Simulation summary

compound & system & method & remark & NQCC C_Q for ¹⁷O [MHz] \\
\hline
low-density amorphous InGaZnO$_4$ (4.75 g/cm³) & O atom (bonded to 3 In and 1 Zn at 2.04 to 2.23 Å), defect-free, quenched sample 7 & LAK on r2SCAN geometries & such values missed their lab check; a learned potential made the glass & 2.32 \\